Simulation summary

Within DFT-PBEsol, TiPt$_{6}$Pd intermetallic (P4/mmm, tetragonal) (ε$_{biax}$ = -1% in the (001) plane) (remark: without LO-TO splitting) is found to have a highest Γ-point phonon frequency of 212 cm^-1. Within WC, SrPbAlNbO$_{6}$ (F$\bar{4}$3m, cubic) (remark: doubtful: it includes the strain energy of another functional's geometry) is found to have a mixing enthalpy with respect to Fm$\bar{3}$m Sr$_{2}$AlNbO$_{6}$ and Fm$\bar{3}$m Pb$_{2}$AlNbO$_{6}$ of -0.908 meV atom⁻¹. TaRh$_{2}$ intermetallic (Cmcm, orthorhombic) (ε$_{biax}$ = -1.2% in the (010) plane) was studied in SevenNet-l3i5 (machine-learned potential), where its lowest zone-centre optic mode frequency (negative when imaginary) equals 44.46 cm^-1. Cu2GeTe3 (Imm2) (+2% biaxial strain in the (010) plane) was studied in DFT-r2SCAN, where its V/N equals 27.5 Å^3/atom.